First-principles data

transition-state theory on r2SCAN+rVV10 (no better than guessing on published processes) gives the initial uptake of bis(cyclopentadienyl)dihydridomolybdenum after the inhibitor bis(dimethylamino)dimethylsilane (100 Pa; a full layer wherever it stays) on bare TiN(100) vs. amorphous Al₂O₃ (7.2 OH nm⁻²) (gas-phase precursor at a pressure of 10 Pa) (remark: this method missed its lab check on sticking probabilities; first steps on ideal surfaces, not a film's selectivity; one patch of a glass that a learned potential made; the slab has a lower form; this approach missed its lab check on selectivity; uptake on TiN(100) may be too low) a log10 of the uptake rate on TiN(100) over that on Al2O3 (150 °C) of 6.8.